Simulation summary

Ti on 1-plane MgS on GaP(110) by PBEsol line-up and work functions (HSE06 valence edge cancels) -> FLP factor S 0.35